Computed values

5 Mo(C6H6)2(g) + 3/2 Si2H6(g) → Mo5Si3(s) + 10 C6H6(g) + 9/2 H2(g); RPBE//rev-vdW-DF2 (remark: this method missed its lab check, putting depositions too far uphill); ΔE_rxn (electronic): -12.41 eV; reaction Gibbs energy at 200 °C with all gaseous species at partial pressures of 1 bar: -17.73 eV; reaction Gibbs energy at 300 °C with all gaseous species at partial pressures of 1 bar: -18.80 eV; reaction Gibbs energy at 400 °C with all gaseous species at partial pressures of 1 bar: -19.87 eV
reaction Cu(P(CH3)3)Cp(g) + 1/2 N2H4(g) → Cu(s) + CpH(g) + P(CH3)3(g) + 1/2 NHNH(g); r2SCAN+rVV10//rev-vdW-DF2 (remark: this method missed its lab check, putting depositions too far uphill); ΔE_rxn (electronic): 0.45 eV; reaction Gibbs energy at 200 °C with all gaseous species at partial pressures of 1 bar: -0.30 eV; reaction Gibbs energy at 300 °C with all gaseous species at partial pressures of 1 bar: -0.43 eV; reaction Gibbs energy at 400 °C with all gaseous species at partial pressures of 1 bar: -0.56 eV
conversion of gaseous NiCl2 + HCOOH into solid Ni and gaseous CO2 + 2 HCl; optB88-vdW//rev-vdW-DF2 (remark: this method missed its lab check, putting depositions too far uphill); ΔE_rxn (electronic): -1.30 eV; reaction Gibbs energy at 200 °C with all gaseous species at partial pressures of 1 bar: -1.88 eV; reaction Gibbs energy at 300 °C with all gaseous species at partial pressures of 1 bar: -1.96 eV; reaction Gibbs energy at 400 °C with all gaseous species at partial pressures of 1 bar: -2.05 eV